With r2SCAN, we obtain for La4Rh3Pt9 (Pm-3m) a shear modulus of 50 GPa and a Young modulus of 135 GPa.
Calculations on Zr8C7 (Fm-3m) with r2SCAN yield a shear modulus of 153 GPa and a Young modulus of 369 GPa.
Calculations on LiPt3 (Cmmm) with r2SCAN yield a shear modulus of 93 GPa and a Young modulus of 243 GPa.
With r2SCAN, we obtain for Rh4As3Se5 (R3) a shear modulus of 79 GPa and a Young modulus of 197 GPa.
With r²SCAN+rVV10, we obtain for CsInSe2 (C2/c) a shear modulus of 10 GPa and a Young modulus of 26 GPa.
Calculations on NaSmS2 (R-3m) with r²SCAN+rVV10 yield a shear modulus of 33 GPa and a Young modulus of 80 GPa.
Calculations on Ba6Y6RhPd24Zn8 (Amm2) with r2SCAN yield a shear modulus of 33 GPa and a Young modulus of 88 GPa.
Calculations on LuMn2SiN (Cmcm) with r2SCAN yield a shear modulus of 86 GPa and a Young modulus of 213 GPa.
Calculations on V3C2 (R-3c) with PBEsol yield a shear modulus of 136 GPa and a Young modulus of 350 GPa.
Calculations on GaTi2VO8 (Pmma) with r²SCAN+rVV10 yield a shear modulus of 93 GPa and a Young modulus of 238 GPa.
Calculations on Pt3SnBi2 (P6_3/mmc) with r²SCAN+rVV10 yield a shear modulus of 36 GPa and a Young modulus of 99 GPa.
With r2SCAN, we obtain for Mg2TlSn2As5 (C2) a shear modulus of 24 GPa and a Young modulus of 61 GPa.